Simulation summary

According to one-shot HSE06 on r²SCAN+rVV10 orbitals and geometries, an isolated slab with 8 metal-atom layers built from bulk P21/c Hf0.5Zr0.5O2 in the (-101) orientation (Hf and Zr occupying alternate planes, O adatoms in a peroxide configuration, 1 per side per 35 Å² surface cell) (remark: this method missed its lab check; the k-mesh can miss a band edge) has an E_vac − E_VBM(bulk) on the side with the higher vacuum level of 9.01 eV and an ionisation energy from the bulk band edge (face with the lower vacuum level) of 7.84 eV.
At the r²SCAN+rVV10 level, a free-standing (001) slab of polar orthorhombic (Pca21) ZrO2 with 3 cation layers (polar axis ∥ c, H2O adsorbed on both sides (2 per side per 27 Å² cell), the positive side losing 1 H⁺ per cell to the negative side) (remark: not checked against measurements; sensitive to the arrangement of H; the k-mesh can miss a band edge) shows an ionization energy at the positive polar face of 6.07 eV, an ionisation energy I of the surface with negative bound charge of 5.74 eV, an electron affinity (EA) on the face with positive polarisation charge of 1.63 eV, an electron affinity E_vac − EC on the side with negative bound polarization charge of 1.30 eV and a calculated band gap Eg (counting any surface states) of 4.43 eV.
At the one-shot HSE06 on r²SCAN+rVV10 orbitals and geometries level, an isolated slab with 8 metal-atom layers built from bulk P21/c HfO2 in the (-101) orientation (1 HCl adsorbed on each surface per 35 Å² cell) (remark: this method missed its lab check; sensitive to the arrangement of H; the k-mesh can miss a band edge) shows an ionization energy from the bulk VBM averaged over both surfaces of 8.88 eV.
According to r²SCAN+rVV10, the 8-cation-layer free-standing (100) slab of α-PbO2-structured SnO2 (Pbcn) (hkl relative to a 4.7 Å × 5.7 Å × 5.2 Å cell, unpassivated) (remark: not checked against measurements; the k-mesh can miss a band edge) has an ionization energy averaged over both surfaces of 8.29 eV, an electron affinity χ (two-surface average) of 6.64 eV and a calculated band gap Eg (counting any surface states) of 1.65 eV.
According to r²SCAN+rVV10, an unsupported w-AlN(11-20) film (P6_3mc, 8 cation layers) (clean surface) (remark: not checked against measurements; the k-mesh can miss a band edge) has an ionization energy averaged over both surfaces of 6.08 eV, an electron affinity χ (two-surface average) of 2.44 eV and a calculated band gap Eg (counting any surface states) of 3.66 eV.
According to one-shot HSE06 on r²SCAN+rVV10 orbitals and geometries, a free-standing (001) film of 6 cation layers cut from brookite (Pbca) TiO2 (indexed on a 9.2 × 5.4 × 5.1 Å cell, with 2 HF taken up on each face per 50 Å² cell) (remark: not checked against measurements; sensitive to the arrangement of H; the k-mesh can miss a band edge) has an ionization energy averaged over both surfaces of 8.67 eV.
At the one-shot HSE06 on r²SCAN+rVV10 orbitals and geometries level, a freestanding corundum-type Al2O3 (α phase, R-3c) nanosheet with (11-20) faces and a thickness of 8 cation layers (hkl relative to a 4.8 Å × 4.8 Å × 13.0 Å cell, unpassivated) (remark: not checked against measurements; the k-mesh can miss a band edge) shows an ionization energy averaged over both surfaces of 8.11 eV, an electron affinity χ (two-surface average) of 3.03 eV and a calculated band gap Eg (counting any surface states) of 5.09 eV.